DFT results

Task: estimate the PBEsol result for Sc$_{17}$Zr$_{18}$Mo in P312, no. 149.
Answer: crystal density 5.13 g/cm³, energy relative to competing phases 52 meV/atom and DOS(E$_F$) 1.30 per eV per atom

Measurements on CuNb3O8 (P21/c) find a band gap of 1.3 eV (300 K).
Task: estimate the HSE06 result for CuNb$_3$O$_8$ in Cmcm, no. 63.
Answer: computed band gap E$_g$ 2.1 eV

Q: What does r²SCAN give for Ba$_2$LaCu$_4$Au in R-3m, no. 166?
A: The bulk modulus is 45 GPa.

Task: estimate the r²SCAN result for Pt$_2$CuSi$_2$ in P-3m1, no. 164.
Answer: formation energy -0.5 eV atom⁻¹

Q: What does r2SCAN+U give for a neutral O vacancy in Ni2AlTaO6 in R3?
A: The vacancy-induced change in total magnetic moment is 0.00 μ_B.

Task: estimate the r²SCAN result for Ca$_3$AlO(210) surface in Pm-3m, no. 221.
Answer: E$_{surf}$ 0.9 J m-2

Q: What does r²SCAN give for Ti$_2$Ge in P-62m, no. 189?
A: The volume is 16 A^3/atom.

Q: What does r2SCAN+rVV10 give for Y$_4$In$_2$Se$_7$(010) surface in C2/m, no. 12?
A: The ionization potential (IP) is 4.4 eV.

Task: estimate the r2SCAN+rVV10 result for BaY$_2$S$_4$ in Pnma, no. 62.
Answer: modulus of elasticity in shear 35 GPa and E-modulus 90 GPa

Task: estimate the r²SCAN result for BaAc$_2$Al$_2$TiO$_9$ in Cmmm, no. 65.
Answer: volume 12 A^3/atom

Task: estimate the r²SCAN result for La$_2$Si$_2$O$_7$(101) surface in P2$_1$/m, no. 11.
Answer: E$_{surf}$ 0.9 J m-2

Task: estimate the r²SCAN result for Y$_{12}$Hf$_{15}$N$_{28}$ in R3m, no. 160.
Answer: volume 13 A^3/atom

Task: estimate the r²SCAN result for MnAu$_3$Sn$_4$ in P-3m1, no. 164.
Answer: volume 22 A^3/atom

Q: What does HSE06 give for InGaSe3 in R3m?
A: The computed lowest direct bandgap is 1.24 eV.

Q: What does HSE06 give for Tl$_2$TeO$_3$ in P-1, no. 2?
A: The computed lowest direct bandgap is 3.27 eV and the computed E$_{gap}$ with SO coupling is 3.02 eV.

Task: estimate the r²SCAN result for Ag$_4$ScSn$_3$Te$_8$(10-14) surface in R-3m, no. 166.
Answer: work function φ 4.8 eV